Computed values

GGA-PBEsol predicts that the band of the Hf-Cl stretch of Cl bonded to Hf (one mode per cell) at the reacting site before the step (O)2HfCl2* + H2O → (O)2HfCl(OH)* + HCl (earlier: HfCl4 binds at O-H and loses Cl as HCl, then the grafted group loses Cl as HCl to another O-H) on a-SiO2 terminated by OH at an areal density of 4.1 nm⁻² (1.5 nm² surface cell) (remark: not checked against measurements; one small patch, and a learned potential made the glass; less sure, as it couples to atoms that were held) has an IR intensity per cell with the field normal to the surface of 43 km/mol.
GGA-PBEsol predicts that the band of the antisymmetric Si-C stretch of C bonded to four Si (mixed with the bend of SiH bonded to C and two Si; skeletal bend at C bonded to four Si; one mode per cell) at the reacting site after the step SiH2Cl2(g) → SiHCl2* + H* (at the two atoms of one dimer (bare Si and bare C)) on clean 2×1-reconstructed Si(001) surface (2.4 nm² surface cell) (remark: not checked against measurements; the product may have lower forms; less sure, as it couples to atoms that were held) has an IR intensity per cell with the field normal to the surface of 0.0 km/mol.
r²SCAN+rVV10 predicts that the band of the antisymmetric Si-C stretch of CH3 bonded to Si (mixed with the rock of CH3 bonded to Si; skeletal bend at Si bonded to two C, N and O; one mode per cell) at the reacting site after the step SiMe2(NMe2)2 → SiMe2(NMe2)* + NMe2* on bare monoclinic HfO2(-111) (1.3 nm² cell) (remark: not checked against measurements; the product may have lower forms) has an IR intensity per cell with the field normal to the surface of 1.3 km/mol.
r²SCAN+rVV10 gives the band of the antisymmetric Hf-N stretch of NH2 bonded to Hf (2 modes per cell) at the reacting site before the step N-H* + N-Hf(NH2)3* → (N)2Hf(NH2)2* + NH3 (earlier: HfCl4 binds at N-H and loses Cl as HCl, then NH3 replaces the grafted group's Cl with NH2, releasing HCl (three times)) on β-Si3N4(0001) with 6.0 NH2 and 6.0 NH per nm² (1.5 nm² cell) (remark: not checked against measurements; less sure, as it couples to atoms that were held) an IR intensity per cell with the field normal to the surface of 6.3 km/mol.
GGA-PBEsol predicts that the band of the Si-H stretch of SiH3 bonded to O (the 3rd highest in wavenumber of 3 such; one mode per cell) at the reacting site before the step O-H* + O-SiH3* → (O)2SiH2* + H2 (earlier: SiH3(NiPr2) binds at O-H and loses NiPr2 as HNiPr2) on a-InGaZnO4 terminated by OH at an areal density of 6.9 nm⁻² (1.2 nm² surface cell) (remark: not checked against measurements; one small patch, and a learned potential made the glass; rough, from few k-points) has an infrared intensity per cell, sum of the two in-plane polarizations of 480 km/mol.